Simulation summary

[MS-B86bl] triclinic C11H13ClN2O (P-1): computed direct band gap = 3.427 eV